According to r2SCAN+rVV10, I4/mmm OsAl2(001) on Fm-3m LiF(100) has a work of interfacial separation of 0.299 J m-2, a shortest film–substrate distance of 3.02 Å and an interface dipole barrier of 0.631 eV.
At the r2SCAN+rVV10 level, trigonal CaCd2Sb2 (0001) on top of hexagonal MoTe2 (0001) shows a work of interfacial separation of 0.375 J m-2, a shortest film–substrate distance of 3.06 Å and an interface dipole barrier of 0.112 eV.
At the r2SCAN+rVV10 level, cubic SrSe (100) on top of cubic PbSe (100), fit 2 shows a work of interfacial separation of 0.424 J m-2, a shortest film–substrate distance of 3.13 Å and an interface dipole barrier of -0.477 eV.
According to r2SCAN+rVV10, Ca (111) on a Ti2N (101) substrate has a work of separation (WoS) of 1.78 J m-2, a W_ad (capped at 2γ_metal) of 1.12 J m-2, a θ_c of 0 deg and an equilibrium interfacial distance d_0 of 2.26 Å.